DFT (PBEsol) gives a (170) slab of LuFeGe2 in Cmcm (spin polarization neglected) a specific surface energy of 1.24 J/m^2.
r²SCAN+rVV10 gives Ag4PtSe3 in I4/m a net magnetization of 0.00 Bohr magnetons per atom.